BaZnAl3 (space group I4mm, #107) by r²SCAN → average QTAIM atomic volume of Ba 26.2 Å3, average QTAIM atomic volume of Zn 24.6 Å3, average QTAIM atomic volume of Al 20.9 Å3
NiAl4 (space group C2/c, #15) by r²SCAN → average QTAIM atomic volume of Ni 27.9 Å3, average QTAIM atomic volume of Al 11.6 Å3
SrPdAgIn (space group R3m, #160) by r²SCAN → average QTAIM atomic volume of Sr 21.2 Å3, average QTAIM atomic volume of Pd 27.0 Å3, average QTAIM atomic volume of Ag 26.7 Å3, average QTAIM atomic volume of In 25.9 Å3
La10MgGa9O30 (space group P-1, #2) by r²SCAN → average QTAIM atomic volume of La 17.3 Å3, average QTAIM atomic volume of Mg 4.2 Å3, average QTAIM atomic volume of Ga 6.6 Å3, average QTAIM atomic volume of O 11.8 Å3